According to PET-OMat-S (machine-learned potential), Ni2PdSc4Zn [R-3m] has an isotropic shear modulus μ (Hill approximation) of 32.98 GPa, an isotropic Young's modulus in the Voigt–Reuss–Hill (VRH) scheme of 88.96 GPa, a C11 of 149.4 GPa, a C12 of 75.35 GPa, a C13 of 68.73 GPa and a C33 of 156.4 GPa.
According to DFT-LDA, Fe at the Zn position (next to 4 Se) in HgSe2TeZn2 [P3m1] (sublattice concentration 1/8) (remark: doubtful: the moment doesn't fit the electron count, so bands are partly filled on this k-mesh) has a calculated energy gap between occupied and unoccupied states of 0.000 eV.
At the GGA-PBEsol level, BaMgCdPAs [Cmc21] shows an E_form of -0.72 eV/atom.
According to vdW-DF-cx, a (010)-oriented Ca2GaSi surface [Amm2] (6.6 Å thick) (remark: doubtful: it includes the strain energy of another functional's geometry) has a surface formation energy of 1.22 J/m².
At the MS2 level, a (11-20)-oriented CNbTa surface [P3m1] (7.8 Å thick) (remark: doubtful: it includes the strain energy of another functional's geometry) shows a surface formation energy of 3.57 J/m².
At the DD-RSH-CAM level, aureolin (CoK3N6O12) shows a calculated largest energy gap near the Fermi level of 7.488 eV and a calculated energy gap between occupied and unoccupied states of 7.488 eV.
According to vdW-DF2, MnCu4S5 [I-4] has a total magnetic moment per atom of 0.10 μ_B/atom.
According to MACE-MPA-0+D3(BJ) (machine-learned potential), GaIn2N3 [Cc] has an atomic volume of 14.2 A^3/atom.
At the r²SCAN level, Ga substituting for In in CuInSn2 [P4/mmm] (25% Ga) (remark: doubtful: the k-mesh, or the interpolation on it, may be too coarse) shows an a-axis length of 3.309 Å, a lattice parameter c of 8.122 Å and a mean dopant-site bond length (CN = 12) of 3.342 Å.
At the DFT-LDA level, a neutral Cu interstitial defect in CdSeTe5Zn5 [P3m1] (pure-element reservoirs, 36-atom supercell) (remark: doubtful: it includes the strain energy of another functional's geometry) shows a defect formation energy of 2.10 eV.
At the PBEsol+DMFT level, substitutional Ga in nickel (sublattice concentration 1/27) shows a maximum dynamically screened moment of a d shell in the paramagnetic state of 0.309 Bohr magnetons and a largest instantaneous d-electron local moment of 1.044 Bohr magnetons.
According to EAM (force field), Ta2W3Mo4 [P-3m1] has a lowest zone-centre optic mode frequency (negative when imaginary) of 100.7 cm⁻¹.
According to SevenNet-l3i5 (machine-learned potential), a (100)-oriented Al2GaN3 surface [I-4m2] (9.4 Å thick) has a surface formation energy of 2.06 J/m².
At the r²SCAN level, ZnAlSbTe [R3m] shows a reciprocal of the direction-averaged inverse hole effective mass of 0.216 mₑ.
At the GGA-PBEsol level, Ca at the La position (next to 4 La and 12 Pt) in La3Pt8Y [Cm] (sublattice concentration 1/9) shows a substitution energy of 0.30 eV.
At the SOGGA level, AgCa4Cu3F4Te4 [I-42m] (remark: doubtful) shows a reciprocal of the direction-averaged inverse hole effective mass of 0.441 mₑ.